r2SCAN meta-GGA gives trigonal Al2CGa (P-3m1) a shear modulus μ of 59 GPa and a modulus of elasticity in tension of 151 GPa.